Computed values

With rev-vdW-DF2, we obtain for Pd-site Pt in VPd12 [Im-3] (8.33% Pt) a density of states within about 0.4 eV of the Fermi level of 1.244 states/eV per atom.
Calculations on Y4NiPd15P8 [C2] with r2SCAN+SOC yield a density of states within about 0.4 eV of the Fermi level of 0.381 states/eV per atom.
With DFT (r2SCAN), we obtain for Y at a substitutional site (12-fold site) in A15 Cr (1 in 32) a density of states within about 0.4 eV of the Fermi level of 0.873 states/eV per atom.
With DFT (PBEsol), we obtain for Ge10Si5C [P1] (remark: doubtful: it relaxed to a cell whose proportions differ from the given one's by over 8%) a density of states within about 0.4 eV of the Fermi level of 0.070 states/eV per atom.
With hybrid DFT (HSE06), we obtain for YCu4Al2 [I4/mmm] a density of states within about 0.4 eV of the Fermi level of 0.305 states/eV per atom.
Calculations on Si-site Al (next to 4 Si, 7 Ti and 1 V) in Ti7VSi8 [Pmmm] (1 in 16) with DFT (r2SCAN) yield a density of states within about 0.4 eV of the Fermi level of 0.582 states/eV per atom.
With DFT (r2SCAN), we obtain for Cu substituting for Cr in Mo7Cr [R-3m] (1 in 4) a density of states within about 0.4 eV of the Fermi level of 0.635 states/eV per atom.
Calculations on a neutral Ti vacancy defect (site 1 of 2) in Zr2Ti2CrN5 [I4mm] (50-atom cell) with DFT (PBEsol) (remark: not the ground state) yield a density of states within about 0.4 eV of the Fermi level of 0.357 states/eV per atom, a spin polarisation near the Fermi level of 5.92 % and a largest spin moment on one atom of 2.225 μB.
With hybrid DFT (HSE06), we obtain for a neutral Ag vacancy defect (5-fold site) in Sr2Ag3InGa4 [P-4m2] (30-atom cell) a density of states within about 0.4 eV of the Fermi level of 0.413 states/eV per atom.
With hybrid DFT (HSE06), we obtain for Zr3Te [P4/mmm] a density of states within about 0.4 eV of the Fermi level of 0.632 states/eV per atom.
With GFN1-xTB (tight binding), we obtain for Si5C3 [P3m1] a density of states within about 0.4 eV of the Fermi level of 0.261 states/eV per atom.
Calculations on Si-site Sn in Sr3Al2Si2 [Immm] (10% Sn) with OFR2 yield a density of states within about 0.4 eV of the Fermi level of 0.325 states/eV per atom.
Calculations on a neutral Ni interstitial in Ni2AuSn4 [R-3m] (28-atom cell) with DFT (PBEsol) yield a density of states within about 0.4 eV of the Fermi level of 0.378 states/eV per atom.
With hybrid DFT (HSE06), we obtain for a neutral Ir vacancy defect (site 1 of 2) in BaIr [P63/mmc] (32-atom cell) a density of states within about 0.4 eV of the Fermi level of 0.917 states/eV per atom.
Calculations on In2Ga5GeP2Sb6 [P1] (far pair) with r2SCAN+SOC yield a density of states within about 0.4 eV of the Fermi level of 0.143 states/eV per atom.
Calculations on Ti substituting for Mo in TaMoAs2 [P-3m1] (1 in 9) with SCAN+rVV10 yield a density of states within about 0.4 eV of the Fermi level of 0.409 states/eV per atom.
With r2SCAN+D3(BJ)-ATM, we obtain for Ti2ZnGa3 [P2/m] a density of states within about 0.4 eV of the Fermi level of 0.404 states/eV per atom.
Calculations on rhombohedral Bi [R-3m] with DFT (LDA) (remark: doubtful) yield a density of states within about 0.4 eV of the Fermi level of 0.197 states/eV per atom.
With vdW-DF3-opt2, we obtain for CV2 [P-3m1] (remark: doubtful: the average over energy may be far from the value at the Fermi level itself, and can even change the other way) a density of states within about 0.4 eV of the Fermi level of 0.623 states/eV per atom.
With rVV10, we obtain for Sc6IrTeSe [P-62c] a density of states within about 0.4 eV of the Fermi level of 1.055 states/eV per atom.
With r2SCAN+SOC, we obtain for Au-site Al in L12-ordered Au3Cu (1 in 24) a density of states within about 0.4 eV of the Fermi level of 0.306 states/eV per atom.
With r2SCAN+SOC, we obtain for a neutral As vacancy in Y2CuZnAs2O2 [P-4m2] (32-atom cell) a density of states within about 0.4 eV of the Fermi level of 0.201 states/eV per atom.
Calculations on a neutral La vacancy defect (site 4 of 5) in La14YAl [P4/mmm] (32-atom cell) with HSE12s yield a density of states within about 0.4 eV of the Fermi level of 1.254 states/eV per atom.
Calculations on Cd substituting for In (next to 6 Pd) in Y2PtPd3In2 [P3m1] (1 in 8) with DFT (PBEsol) yield a density of states within about 0.4 eV of the Fermi level of 0.528 states/eV per atom.
Calculations on Sc-site Ti in Sc4Ru3In [P4/mmm] (1 in 16) with hybrid DFT (HSE06) yield a density of states within about 0.4 eV of the Fermi level of 0.399 states/eV per atom.
With optB88-vdW, we obtain for Ca2Ir2Al3 [C2/m] a density of states within about 0.4 eV of the Fermi level of 0.472 states/eV per atom.
Calculations on Ba-site Cs in BaZnGa [P63/mmc] (1 in 8) with DFT (r2SCAN) yield a density of states within about 0.4 eV of the Fermi level of 0.779 states/eV per atom.
With TPSS, we obtain for a neutral interstitial C atom in Hf2RuAl3 [R-3m] (24-atom cell) a density of states within about 0.4 eV of the Fermi level of 0.665 states/eV per atom.
With hybrid DFT (HSE06), we obtain for TaNbWSi6 [Fmm2] a density of states within about 0.4 eV of the Fermi level of 0.207 states/eV per atom.
With hybrid DFT (HSE06), we obtain for Ga substituting for Ge in La5Rh2Ge [Fmmm] (1 in 4) a density of states within about 0.4 eV of the Fermi level of 0.765 states/eV per atom.
Calculations on a neutral Ir vacancy defect in La2Ir3Ga [R-3m] (24-atom cell) with DFT (r2SCAN) yield a density of states within about 0.4 eV of the Fermi level of 0.519 states/eV per atom.
With DFT (PBEsol), we obtain for a neutral Hf-on-Co antisite defect in HfTiMoCo [F-43m] (32-atom cell) a density of states within about 0.4 eV of the Fermi level of 0.738 states/eV per atom.